- ordered W0.5Mo0.5Al5 (space group P312, no. 149), neutral Al vacancy (site 2 of 5), supercell of 36 atoms: r²SCAN (remark: doubtful: the average over energy may be far from the value at the Fermi level itself, and can even change the other way) electronic density of states near the Fermi level (within about 0.4 eV) 0.249 states/eV per atom
- BiScSTe2 (space group R3m, no. 160), neutral S vacancy (6-fold site), supercell of 30 atoms: PBE+D3(BJ) electronic density of states near the Fermi level (within about 0.4 eV) 0.333 states/eV per atom
- NbMoSe4 (space group P-3m1, no. 164): LAK (remark: doubtful) electronic density of states near the Fermi level (within about 0.4 eV) 0.355 states/eV per atom
- ordered Al0.5In0.5 (space group P4/mmm, no. 123): GGA-PBE electronic density of states near the Fermi level (within about 0.4 eV) 0.437 states/eV per atom
- KCu4S3 (space group P4/mmm, no. 123), neutral Cu vacancy, supercell of 32 atoms: GGA-PBEsol (remark: doubtful) electronic density of states near the Fermi level (within about 0.4 eV) 0.478 states/eV per atom
- CoNi3Si4 (space group R3, no. 146), Al replacing Si (next to 1 Co, 6 Ni and 6 Si), 12.5% Al doping: LDA (remark: doubtful: the average over energy may be far from the value at the Fermi level itself, and can even change the other way) electronic density of states near the Fermi level (within about 0.4 eV) 0.339 states/eV per atom
- TiSn3Se8 (space group C2/m, no. 12): LDA electronic density of states near the Fermi level (within about 0.4 eV) 0.307 states/eV per atom
- ordered Sn0.5Si1.5GeC (space group Pmm2, no. 25), P replacing C (next to 4 Si), 1 of 8 replaced: GGA-PBEsol electronic density of states near the Fermi level (within about 0.4 eV) 0.283 states/eV per atom
- V4GeS8 (space group I-4m2), neutral V vacancy, 26-atom cell: GGA-PBE electronic density of states near the Fermi level (within about 0.4 eV) 0.365 states/eV per atom, near-EF spin polarization -27.72 %, cell spin magnetic moment 6.999 μ_B, largest atomic spin magnetic moment 1.148 μ_B
- dhcp Al: LDA (remark: doubtful) electronic density of states near the Fermi level (within about 0.4 eV) 0.444 states/eV per atom
- ordered HfS0.5Se0.5Te (space group P3m1, no. 156), N replacing S, 1 of 4 replaced: PBE+D3(BJ) electronic density of states near the Fermi level (within about 0.4 eV) 0.218 states/eV per atom
- cubic RuTe2: GGA-PBEsol electronic density of states near the Fermi level (within about 0.4 eV) 0.606 states/eV per atom